Calculations on a Zn atom (bonded to 3 O; 3.68 Å from the defect) at an O vacancy holding two H (charge 0; as two H on metals; the missing O was bonded to 2 In, 1 Ga and 1 Zn; nearest metals Zn at 2.0 Å, Ga at 2.4 Å, In at 2.5 Å, In at 2.5 Å and Ga at 3.3 Å) in amorphous InGaZnO4 with a low mass density of 4.75 g cm⁻³ with r²SCAN (remark: not checked against measurements; a learned potential made the glass; with the core hole its sign may differ) yield a Zn 1s XPS binding energy shift (initial-state approximation) referenced to the mean of all Zn sites in the defect-free film of 0.77 eV and an initial-state Zn 1s core-level binding energy shift relative to the same atom in the defect-free structure of 0.20 eV.